Relaxed structures from a DFT study of interstitial C near the interface of SiO2 on 4H-SiC(1-100)

They can include metastable forms and reference structures, such as a clean host or a free molecule. Learned potentials proposed many of the starting structures, and made any amorphous part.

A periodic cell (C81H4O69Si112, charge -2), relaxed in r2SCAN:
266
Lattice="12.3112 0 0 0 10.0772 0 -0.1149 0.7693 25.09" pbc="T T T"
Si 4.524 5.19 0.21
Si 7.597 5.31 0.165
C 4.616 7.097 0.197
C 1.503 7.207 0.194
H 3.087 10.03 0.187
Si 10.741 5.169 0.347
Si 1.469 5.315 0.303
C 10.682 7.058 0.329
C 7.64 7.252 0.259
Si 6.14 2.735 1.098
Si 3.065 2.789 1.083
C 9.131 4.588 1.093
C 6.111 4.652 1.094
Si 3.085 7.758 1.112
Si 12.273 7.79 1.119
Si 0.011 2.687 1.182
Si 9.16 2.715 1.2
C 12.294 4.573 1.185
C 3.002 4.665 1.188
Si 6.101 7.824 1.194
Si 9.17 7.799 1.192
C 3.077 9.628 1.21
C 9.242 9.681 1.212
C 12.278 9.667 1.206
C 6.148 9.627 1.277
Si 4.655 0.208 2.009
Si 7.626 0.203 2.048
C 1.553 2.097 2.04
C 4.577 2.112 1.99
Si 1.542 0.205 2.054
Si 10.75 0.217 2.108
C 7.669 2.099 2.094
C 10.75 2.119 2.06
Si 6.115 5.24 2.891
Si 9.167 5.232 2.904
Si 12.283 5.224 2.948
Si 3.048 5.252 2.94
C 3.055 7.142 2.919
C 9.195 7.129 2.948
C 12.278 7.125 2.906
C 6.119 7.113 2.959
Si 1.531 2.716 3.812
Si 4.586 2.709 3.772
Si 7.668 2.715 3.83
Si 10.743 2.723 3.83
C 1.51 4.608 3.849
C 4.583 4.598 3.811
C 7.653 4.604 3.82
C 10.726 4.612 3.817
Si 1.515 7.758 3.803
Si 4.592 7.771 3.817
Si 7.655 7.763 3.828
Si 10.743 7.751 3.816
C 1.513 9.643 3.838
C 4.581 9.654 3.845
C 7.695 9.646 3.862
C 10.755 9.64 3.865
Si -0.018 0.197 4.724
Si 3.059 0.192 4.712
Si 6.134 0.192 4.698
Si 9.211 0.198 4.734
C -0.022 2.095 4.712
C 3.055 2.087 4.706
C 6.124 2.088 4.696
C 9.22 2.095 4.739
Si 1.51 5.231 5.613
Si 4.593 5.228 5.58
Si 7.668 5.231 5.586
Si 10.738 5.235 5.592
C 1.511 7.127 5.605
C 4.589 7.125 5.606
C 7.678 7.125 5.612
C 10.752 7.127 5.605
Si 6.136 2.709 6.449
Si -0.029 2.714 6.481
Si 3.052 2.709 6.465
Si 9.221 2.715 6.495
C 3.055 4.599 6.504
C 6.127 4.596 6.474
C 9.214 4.604 6.499
C 12.271 4.604 6.505
Si -0.027 7.75 6.495
Si 3.057 7.747 6.489
Si 6.138 7.749 6.477
Si 9.215 7.752 6.49
C -0.022 9.638 6.51
C 3.046 9.635 6.505
C 6.14 9.636 6.494
C 9.228 9.64 6.52
C 4.598 2.08 7.335
C 1.502 2.084 7.366
C 7.674 2.084 7.364
C 10.762 2.094 7.414
Si 1.512 10.267 7.383
Si 4.598 10.261 7.355
Si 7.68 10.267 7.372
Si 10.759 10.273 7.401
Si 6.131 5.224 8.232
Si 3.061 5.223 8.281
Si 9.218 5.23 8.265
Si 12.267 5.227 8.281
C -0.031 7.121 8.293
C 3.063 7.117 8.286
C 6.153 7.117 8.258
C 9.223 7.124 8.279
Si 1.494 2.698 9.128
Si 4.604 2.702 9.079
Si 7.674 2.706 9.122
C 7.665 4.595 9.11
Si 4.629 7.73 9.144
C 4.605 9.614 9.135
Si 10.761 2.715 9.191
C 1.496 4.588 9.159
C 4.617 4.591 9.177
C 10.737 4.606 9.226
Si 1.518 7.743 9.158
Si 7.685 7.747 9.153
Si 10.741 7.75 9.186
C 1.506 9.63 9.173
C 7.691 9.632 9.158
C 10.767 9.639 9.191
C 3.06 2.044 9.919
C 6.119 2.066 9.968
C 9.206 2.077 10.034
Si 3.068 10.224 10.012
Si 6.139 10.259 10
C -0.006 2.098 10.123
Si -0.016 10.271 10.094
Si 9.226 10.272 10.054
Si 7.66 5.229 10.85
Si 1.491 5.232 10.92
C 1.525 7.123 10.943
C 4.674 7.108 10.938
C 7.693 7.128 10.947
Si 4.658 5.213 10.982
Si 10.729 5.254 11.022
C 10.725 7.148 11.004
Si 3.044 2.695 11.609
Si 6.079 2.668 11.714
Si 9.219 2.679 11.8
C 3.042 4.581 11.752
C 9.133 4.556 11.786
Si 3.119 7.689 11.778
Si -0.02 7.761 11.818
Si 6.185 7.791 11.836
C 3.082 9.562 11.807
C 6.149 9.665 11.776
Si -0.007 2.752 11.931
C 6.219 4.542 11.87
C -0.036 4.647 11.939
Si 9.189 7.81 11.877
C -0.01 9.623 11.901
C 9.232 9.687 11.854
C 4.524 2.082 12.592
C 7.613 2.102 12.642
C 1.62 2.05 12.651
C 10.744 2.083 12.73
Si 1.577 10.225 12.693
Si 4.601 10.268 12.657
Si 7.659 10.313 12.688
Si 10.771 10.287 12.805
O 8.713 4.927 13.165
O 3.291 6.91 13.231
O -0.059 7.104 13.326
Si 7.169 4.431 13.526
Si 2.995 5.321 13.454
O 6.397 7.473 13.47
O 8.995 7.546 13.513
Si 0.089 5.504 13.618
H 10.676 2.474 13.754
O 7.319 2.819 13.898
O 2.131 2.521 13.955
Si 3.776 2.762 14.12
H 4.637 9.817 14.065
O 1.568 5.239 14.208
O 7.623 9.693 14.206
O 1.73 9.764 14.242
O 4.013 4.389 14.333
Si 7.674 8.061 14.341
O 10.833 9.829 14.389
O 11.372 5.097 14.799
O 6.686 5.095 14.883
O 4.213 2.041 15.475
O 2.82 7.742 15.66
Si 1.782 8.993 15.656
O 7.682 7.748 15.931
O 0.267 8.486 15.94
Si 11.21 9.358 15.897
O 11.095 2.996 16.329
Si 11.327 4.603 16.336
Si 6.109 5.132 16.386
O 5.079 6.383 16.403
O 10.009 8.55 16.58
Si 4 7.511 16.756
O 2.293 10.046 16.793
O 11.509 0.529 16.87
Si 4.196 2.8 16.905
O 5.477 3.755 16.949
O 4.654 9.005 17.018
O 2.944 3.811 17.051
O 0.43 4.87 17.116
O 10.082 5.263 17.103
Si 8.563 8.242 17.24
O 7.384 5.244 17.323
Si 11.712 1.992 17.441
O 0.949 2.374 17.719
Si 3.634 10.101 17.722
Si 1.533 3.889 17.818
O 4.186 1.538 17.925
O 7.875 9.535 17.968
Si 8.782 5.418 18.062
O 3.218 7.09 18.115
O 8.752 7.043 18.35
O 11.001 2.22 18.866
O 8.829 4.251 19.201
O 3.332 9.511 19.2
O 1.838 4.343 19.329
Si 3.535 7.912 19.483
Si 8.104 10.059 19.526
O 9.712 9.734 19.627
O 7.916 1.634 19.798
O 5.089 7.611 19.766
O -0.058 8.354 19.952
Si 8.539 3.099 20.363
O 7.083 9.136 20.434
Si 11.31 2.192 20.467
Si 11.037 9.335 20.486
O 2.454 7.462 20.567
Si 1.208 4.426 20.823
O 11.722 0.679 20.878
O 0.143 3.214 20.937
Si 6.196 7.798 20.948
O 0.46 5.87 20.953
O 7.032 6.406 21.043
Si 0.882 7.442 20.96
O 9.913 2.666 21.104
O 7.763 3.963 21.513
O 10.418 8.45 21.633
O 2.389 4.199 21.915
Si 7.828 5.481 22.132
O 9.339 6.138 22.224
O 5.207 7.745 22.249
O 0.78 8.069 22.439
Si 9.539 7.69 22.699
O 8.02 8.286 22.704
O 3.104 9.074 23.178
O 5.472 2.928 23.364
Si 2.649 4.564 23.479
Si 4.604 8.554 23.545
Si 1.541 8.865 23.626
O 5.798 9.666 23.552
O 7.309 5.549 23.679
O 3.927 5.565 23.722
O 0.92 10.383 23.708
O 8.107 10.615 23.704
O 10.669 0.897 23.9
O 1.342 5.461 23.879
Si 7.323 9.208 23.877
H 10.729 5.51 24.033
O 10.394 8.123 24.007
O 2.679 3.296 24.525
C 5.387 3.352 24.459
Si 12.121 1.094 24.597
Si 9.24 1.178 24.629
O -0.044 2.717 24.784
O 9.061 2.791 24.791

A periodic cell (C81H4O69Si112, charge +2), relaxed in HSE06:
266
Lattice="12.3112 0 0 0 10.0772 0 -0.1149 0.7693 25.09" pbc="T T T"
H 3.063 9.987 0.135
Si 4.525 5.246 0.218
Si 7.649 5.18 0.173
C 4.642 7.129 0.195
Si 10.784 5.183 0.33
Si 1.504 5.298 0.337
C 7.753 7.091 0.302
C 1.531 7.184 0.255
C 10.748 7.074 0.395
Si 3.046 2.777 1.121
C 6.112 4.618 1.093
C 9.177 4.581 1.116
C 6.306 9.553 1.075
C 9.269 9.675 1.145
Si 0.038 2.674 1.173
Si 9.253 2.739 1.238
C 0.007 4.558 1.178
C 3.052 4.658 1.21
Si 3.084 7.748 1.152
Si 6.149 7.663 1.204
Si 0.008 7.781 1.182
C 3.104 9.62 1.169
C 12.303 9.659 1.192
Si 6.16 2.788 1.296
Si 9.264 7.771 1.27
Si 4.671 0.166 1.945
C 4.611 2.075 1.947
C 1.576 2.089 2.042
C 7.685 2.075 2.036
Si 1.561 0.195 2.052
Si 7.739 0.168 2.069
Si 10.794 0.202 2.102
C 10.79 2.098 2.069
Si 6.134 5.217 2.949
Si 9.209 5.226 2.932
C -0.006 7.112 2.934
C 3.08 7.132 2.929
C 6.157 7.096 2.95
Si -0.006 5.213 2.958
Si 3.063 5.245 2.973
C 9.221 7.119 2.986
Si 1.545 2.711 3.827
Si 4.605 2.698 3.811
Si 7.691 2.704 3.848
Si 10.781 2.713 3.844
C 1.53 4.599 3.846
C 4.605 4.583 3.814
C 7.678 4.588 3.808
C 10.751 4.599 3.815
Si 1.534 7.746 3.835
Si 4.608 7.752 3.827
C 1.542 9.634 3.815
C 4.651 9.641 3.752
C 7.709 9.63 3.826
C 10.775 9.628 3.844
Si 7.693 7.743 3.861
Si 10.781 7.74 3.858
Si 0.008 0.188 4.727
Si 3.089 0.181 4.686
Si 6.161 0.184 4.7
Si 9.243 0.184 4.736
C 0.004 2.084 4.705
C 3.08 2.075 4.684
C 6.147 2.076 4.677
C 9.235 2.079 4.704
Si 1.522 5.228 5.629
Si 4.603 5.223 5.605
Si 7.685 5.226 5.609
Si 10.758 5.23 5.608
C 1.529 7.121 5.606
C 4.61 7.121 5.587
C 7.689 7.118 5.608
C 10.769 7.119 5.613
Si -0.012 2.709 6.489
Si 3.068 2.704 6.475
Si 6.148 2.704 6.465
Si 9.233 2.707 6.498
C -0.025 4.597 6.496
C 3.068 4.593 6.493
C 6.14 4.591 6.462
C 9.227 4.595 6.482
Si -0.01 7.744 6.513
Si 3.071 7.741 6.496
Si 6.15 7.745 6.489
Si 9.232 7.746 6.506
C -0.006 9.631 6.489
C 3.077 9.63 6.459
C 6.155 9.632 6.463
C 9.237 9.633 6.493
C 1.521 2.079 7.345
C 4.612 2.076 7.315
C 7.686 2.08 7.342
C 10.771 2.088 7.386
Si 1.532 10.263 7.371
Si 4.612 10.259 7.351
Si 7.693 10.264 7.369
Si 10.774 10.268 7.397
Si 6.136 5.225 8.242
C 6.157 7.116 8.243
Si -0.037 5.227 8.289
Si 3.066 5.222 8.29
Si 9.225 5.229 8.272
C -0.024 7.119 8.285
C 3.072 7.117 8.268
C 9.227 7.122 8.267
Si 1.503 2.697 9.124
Si 4.609 2.704 9.078
Si 7.679 2.708 9.123
C 1.501 4.587 9.144
C 7.67 4.595 9.091
Si 4.634 7.731 9.145
C 1.518 9.629 9.142
C 4.612 9.615 9.108
C 7.696 9.634 9.132
Si 10.767 2.714 9.187
C 4.621 4.593 9.16
C 10.74 4.605 9.209
Si 1.525 7.743 9.157
Si 7.689 7.749 9.154
Si 10.745 7.749 9.189
C 10.771 9.638 9.165
C 3.069 2.045 9.898
C 6.125 2.07 9.947
C 9.21 2.081 10.011
Si 3.076 10.226 10.003
Si 6.143 10.264 9.987
Si 9.23 10.275 10.043
C 0 2.097 10.094
Si -0.01 10.27 10.079
Si 7.655 5.235 10.844
Si 1.488 5.234 10.918
C 1.526 7.125 10.926
C 4.674 7.112 10.921
C 7.69 7.134 10.928
Si 4.656 5.219 10.98
Si 10.723 5.257 11.023
C 10.718 7.151 10.987
Si 3.046 2.698 11.599
Si 6.076 2.675 11.706
C 3.041 4.585 11.731
C 6.147 9.678 11.747
Si 9.218 2.687 11.79
C 6.213 4.548 11.844
C 9.124 4.565 11.782
Si 3.119 7.694 11.768
Si -0.023 7.761 11.805
Si 6.183 7.805 11.822
C 3.084 9.566 11.779
C 9.229 9.697 11.827
Si -0.004 2.752 11.916
C -0.04 4.648 11.922
Si 9.18 7.822 11.87
C -0.014 9.625 11.87
C 1.621 2.05 12.633
C 4.521 2.09 12.578
C 7.611 2.122 12.627
Si 4.6 10.279 12.639
C 10.745 2.087 12.701
Si 1.574 10.223 12.671
Si 7.655 10.333 12.663
Si 10.767 10.294 12.785
O 8.693 4.944 13.132
O 3.289 6.916 13.214
O 12.239 7.101 13.302
Si 2.988 5.329 13.44
O 6.387 7.499 13.445
Si 7.152 4.447 13.515
O 8.972 7.567 13.496
Si 0.08 5.508 13.616
H 10.681 2.478 13.726
O 2.122 2.525 13.912
O 7.316 2.834 13.862
H 4.639 9.822 14.042
Si 3.759 2.773 14.113
O 1.563 5.245 14.181
O 1.713 9.713 14.198
O 7.61 9.723 14.173
O 3.997 4.396 14.314
Si 7.654 8.097 14.321
O 10.808 9.837 14.359
O 6.616 5.115 14.849
O 11.383 5.102 14.809
O 4.167 2.075 15.483
Si 1.735 8.997 15.639
O 2.768 7.741 15.709
O 7.64 7.817 15.914
O 0.211 8.524 15.944
Si 11.166 9.418 15.887
O 11.028 3.087 16.435
Si 11.326 4.676 16.366
Si 6.072 5.149 16.368
O 5.029 6.389 16.477
O 9.926 8.704 16.615
O 2.259 10.096 16.721
O 11.511 0.611 16.806
Si 3.932 7.508 16.819
Si 4.178 2.824 16.916
O 5.468 3.768 16.95
O 2.942 3.846 17.126
O 0.433 4.927 17.144
O 10.103 5.406 17.115
O 4.58 8.994 17.118
O 7.389 5.265 17.25
Si 8.479 8.341 17.231
Si 11.689 2.033 17.462
Si 3.551 10.141 17.702
O 0.916 2.429 17.753
Si 1.514 3.931 17.847
O 4.162 1.55 17.924
Si 8.759 5.515 18.002
O 7.712 9.601 17.983
O 3.13 7.1 18.182
O 8.655 7.126 18.329
O 10.999 2.143 18.92
O 8.801 4.356 19.172
O 3.107 9.601 19.172
O 1.77 4.366 19.389
Si 3.209 8.019 19.506
Si 7.931 10.167 19.51
O 9.504 9.759 19.652
O 7.821 1.752 19.836
O 4.698 7.743 20.086
Si 8.52 3.225 20.318
Si 11.255 2.173 20.511
O 1.965 7.657 20.457
O 11.541 8.13 20.511
O 6.924 9.243 20.496
Si 10.582 9.418 20.786
Si 1.173 4.347 20.878
O 11.493 0.651 21.038
O 0.168 3.089 21.024
Si 6.013 7.944 20.964
O 9.874 2.783 21.089
O 0.357 5.738 21.129
O 6.871 6.557 21.083
Si 0.535 7.349 21.126
O 7.805 4.164 21.508
O 2.415 4.147 21.955
O 9.524 9.183 22.021
Si 7.687 5.65 22.149
O 8.963 6.648 22.528
O 5.42 7.959 22.486
O 0.603 7.904 22.643
Si 9.18 8.118 23.12
O 2.988 8.929 23.137
O 5.717 2.91 23.315
Si 2.733 4.507 23.49
Si 4.511 8.692 23.573
O 5.324 10.138 23.593
O 7.865 1.036 23.739
O 7.192 5.447 23.722
Si 1.452 8.788 23.664
O 0.883 10.325 23.706
O 4.11 5.389 23.792
O 10.642 0.964 23.882
O 1.477 5.429 23.932
H 10.721 5.58 23.995
O 10.402 8.283 24.137
O 7.688 8.621 24.075
C 5.933 3.104 24.388
Si 6.719 10.186 24.368
Si 12.117 1.083 24.578
Si 9.247 1.302 24.596
O 2.907 3.255 24.563
O 0.016 2.698 24.782
O 9.145 2.908 24.81

A periodic cell (C81H4O69Si112, charge +2), relaxed in HSE06:
266
Lattice="12.3112 0 0 0 10.0772 0 -0.1149 0.7693 25.09" pbc="T T T"
Si 7.648 5.178 0.182
Si 4.49 5.274 0.207
C 7.766 7.081 0.201
C 4.595 7.163 0.179
H 3.018 10.019 0.165
Si 1.463 5.299 0.343
C 1.482 7.183 0.254
Si 10.759 5.159 0.366
C 10.739 7.05 0.386
Si 3.005 2.802 1.125
C 6.079 4.618 1.069
C 9.153 4.555 1.139
Si 6.159 7.737 1.061
Si 3.04 7.763 1.146
C 6.173 9.685 1.132
Si 9.21 2.721 1.232
Si 12.303 2.658 1.171
C 12.296 4.542 1.201
C 3.023 4.677 1.211
Si 9.218 7.757 1.221
Si 12.279 7.766 1.205
C 3.046 9.637 1.194
C 12.243 9.646 1.205
C 9.196 9.663 1.187
Si 6.113 2.868 1.516
Si 4.583 0.197 2.023
C 1.537 2.091 2.041
C 4.556 2.1 1.977
Si 1.5 0.198 2.06
Si 7.68 0.19 2.1
Si 10.737 0.192 2.113
C 7.647 2.092 2.076
C 10.744 2.087 2.072
Si 9.187 5.228 2.936
Si 6.112 5.271 2.946
C 3.051 7.148 2.927
C 6.147 7.152 2.864
Si 12.28 5.212 2.972
Si 3.032 5.263 2.975
C 9.204 7.12 2.963
C 12.284 7.111 2.957
Si 1.508 2.719 3.83
Si 10.748 2.717 3.845
C 4.584 4.616 3.818
C 7.645 4.611 3.816
C 10.724 4.601 3.827
Si 1.507 7.755 3.845
Si 4.589 7.768 3.804
Si 7.673 7.752 3.836
C 1.502 9.644 3.828
C 7.665 9.64 3.843
C 4.6 9.658 3.794
Si 4.565 2.732 3.86
Si 7.666 2.73 3.895
C 1.508 4.606 3.857
Si 10.75 7.741 3.858
C 10.736 9.631 3.859
Si 3.043 0.19 4.711
Si 6.123 0.195 4.724
Si 9.208 0.189 4.748
Si 12.28 0.193 4.738
C 3.04 2.088 4.701
C 6.113 2.092 4.697
C 9.207 2.088 4.721
C 12.281 2.09 4.711
Si 1.499 5.237 5.638
Si 4.581 5.244 5.615
Si 7.659 5.244 5.619
Si 10.733 5.236 5.616
C 1.507 7.13 5.615
C 4.594 7.138 5.575
C 7.662 7.132 5.596
C 10.742 7.125 5.617
Si 3.037 2.718 6.492
Si 6.121 2.718 6.488
Si 9.208 2.718 6.514
Si 12.271 2.717 6.496
C 3.047 4.606 6.502
C 6.116 4.604 6.471
C 9.2 4.605 6.489
C 12.262 4.605 6.503
Si 3.051 7.752 6.499
Si 6.128 7.757 6.49
Si 9.206 7.754 6.508
Si 12.275 7.751 6.519
C 3.045 9.641 6.478
C 6.127 9.644 6.48
C 9.207 9.642 6.504
C 12.276 9.639 6.5
C 4.583 2.087 7.328
C 1.492 2.088 7.355
C 7.66 2.09 7.355
C 10.747 2.096 7.397
Si 1.501 10.27 7.386
Si 4.583 10.269 7.367
Si 7.668 10.273 7.384
Si 10.748 10.275 7.408
C 6.137 7.126 8.245
Si 3.046 5.232 8.3
Si 6.115 5.236 8.252
Si 9.204 5.239 8.28
Si 12.254 5.235 8.297
C 3.056 7.126 8.272
C 9.204 7.13 8.271
C 12.266 7.127 8.292
Si 1.48 2.706 9.137
Si 4.586 2.714 9.092
Si 7.658 2.717 9.135
C 7.65 4.604 9.099
C 4.59 9.624 9.121
C 7.674 9.642 9.143
Si 10.747 2.722 9.198
C 1.482 4.595 9.152
C 4.601 4.602 9.169
C 10.72 4.613 9.215
Si 4.615 7.74 9.153
Si 1.506 7.751 9.164
Si 7.669 7.757 9.161
Si 10.724 7.756 9.195
C 1.495 9.637 9.155
C 10.75 9.646 9.176
C 3.045 2.053 9.909
C 6.103 2.077 9.956
C 9.19 2.087 10.02
Si 3.053 10.233 10.016
Si 6.122 10.272 9.999
C -0.021 2.104 10.106
Si -0.029 10.277 10.093
Si 9.211 10.282 10.053
Si 1.473 5.241 10.927
Si 7.64 5.242 10.852
C 1.51 7.131 10.932
C 4.659 7.12 10.928
C 7.673 7.141 10.934
Si 4.64 5.226 10.99
Si 10.709 5.264 11.03
C 10.702 7.157 10.993
Si 3.027 2.704 11.612
Si 6.06 2.682 11.715
C 3.025 4.592 11.739
Si 9.202 2.691 11.798
C 9.111 4.57 11.785
Si 3.103 7.701 11.776
Si -0.039 7.768 11.813
Si 6.168 7.812 11.832
C 3.067 9.573 11.791
C 6.131 9.684 11.757
C 9.213 9.703 11.835
Si -0.02 2.758 11.93
C 6.199 4.555 11.853
C -0.055 4.654 11.929
Si 9.165 7.828 11.877
C -0.026 9.632 11.883
C 4.506 2.096 12.583
C 7.596 2.126 12.632
Si 4.585 10.285 12.649
C 1.607 2.055 12.65
C 10.729 2.092 12.712
Si 1.563 10.227 12.693
Si 7.64 10.337 12.671
Si 10.754 10.298 12.796
O 8.685 4.948 13.135
O 3.277 6.924 13.221
O 12.225 7.105 13.308
Si 2.979 5.337 13.449
Si 7.146 4.451 13.521
O 6.375 7.506 13.454
O 8.959 7.571 13.501
Si 0.071 5.513 13.622
H 10.661 2.483 13.737
O 2.113 2.534 13.927
O 7.303 2.838 13.867
Si 3.752 2.78 14.121
H 4.625 9.83 14.052
O 1.554 5.253 14.187
O 1.722 9.718 14.22
O 7.598 9.727 14.181
O 3.992 4.403 14.317
Si 7.644 8.101 14.331
O 10.808 9.831 14.364
O 11.379 5.097 14.813
O 6.626 5.121 14.856
O 4.182 2.075 15.48
O 2.779 7.735 15.735
Si 1.749 8.994 15.662
O 7.641 7.822 15.923
Si 11.174 9.412 15.891
O 0.222 8.523 15.952
O 11.025 3.092 16.448
Si 11.336 4.678 16.374
Si 6.095 5.149 16.378
O 5.058 6.393 16.469
O 9.94 8.687 16.611
O 11.509 0.613 16.799
Si 3.968 7.512 16.824
O 2.273 10.081 16.757
Si 4.197 2.823 16.915
O 5.484 3.768 16.954
O 2.957 3.842 17.105
O 0.449 4.922 17.143
O 10.124 5.43 17.115
O 4.612 9.003 17.099
Si 8.492 8.344 17.235
O 7.413 5.257 17.257
Si 11.697 2.03 17.461
O 0.931 2.418 17.725
Si 3.585 10.135 17.715
Si 1.532 3.917 17.832
O 4.18 1.552 17.926
Si 8.784 5.524 18.007
O 7.749 9.615 17.983
O 3.218 7.095 18.209
O 8.661 7.132 18.336
O 11.027 2.137 18.925
O 8.85 4.364 19.169
O 3.194 9.586 19.197
O 1.808 4.326 19.376
Si 3.314 8.005 19.539
Si 7.988 10.184 19.507
O 9.559 9.782 19.645
O 7.86 1.767 19.819
O 4.797 7.733 20.131
Si 8.559 3.23 20.308
O 11.676 8.155 20.355
Si 11.281 2.155 20.517
O 2.074 7.619 20.485
O 6.984 9.291 20.502
Si 10.663 9.377 20.74
Si 1.191 4.335 20.857
O 0.193 3.078 21.024
Si 6.099 8.003 21.027
O 11.529 10.716 21.045
O 9.903 2.777 21.094
O 0.387 5.734 21.065
Si 0.597 7.341 21.06
O 6.96 6.633 21.207
O 7.805 4.149 21.479
O 2.418 4.153 21.958
O 9.679 8.986 21.965
Si 7.812 5.632 22.158
O 9.227 6.429 22.414
O 5.468 8.161 22.523
O 0.58 7.88 22.583
O 5.441 3.23 22.709
Si 9.369 7.909 23.081
O 2.91 8.881 23.114
Si 2.705 4.528 23.492
C 5.714 2.575 23.563
Si 4.434 8.738 23.576
Si 1.373 8.762 23.644
O 7.29 5.446 23.724
O 0.794 10.297 23.705
O 4.998 10.303 23.668
O 7.703 0.89 23.831
O 4.063 5.437 23.783
O 10.527 0.904 23.91
O 1.428 5.414 23.943
O 7.983 8.271 23.926
H 10.699 5.51 24.047
O 10.625 8.149 24.082
Si 6.237 0.8 24.469
Si 12.021 1.047 24.579
Si 9.123 1.215 24.628
O 2.903 3.273 24.568
O -0.064 2.664 24.784
O 9.015 2.831 24.827
